[MACE-MPA-0 (machine-learned potential)] Lu₄Al₃GaO₁₂ (R3, rhombohedral): bulk modulus B = 185 GPa
[LDA] ZrMoS₄ (Cm, monoclinic) (remark: doubtful): mean density of states in a window of roughly ±0.4 eV centred on E_F = 0.208 states/eV per atom
[PBE] In₃AsSb₂ (I4̄m2, tetragonal), (100) facet, 4.6 Å film: E_surf = 0.31 J m-2
[PBE] WMo₆ (C2/m, monoclinic), (110) facet, 8.7 Å film: mean nearest-neighbour (NN) spacing = 2.608 Å, separation of the film's two opposite outermost atomic planes = 7.645 Å, separation of the closest pair of atoms = 2.517 Å
[PBEsol] B2 LaZn, In-on-Zn substitution (In_Zn), 1 in 16: energy of substitution = -0.42 eV
[r2SCAN] calcium diantimonide (Cmcm, orthorhombic), (100) facet, 11.4 Å film: workfunction = 3.77 eV
[PBE] Sc₃In, (111)-oriented film, about 8 Å thick, with Al for the outermost In: workfunction = 3.17 eV
[PBE] Cu2ZnSnS4 (I-4), In substituting for Sn, 1 in 4: energy of substitution = -0.29 eV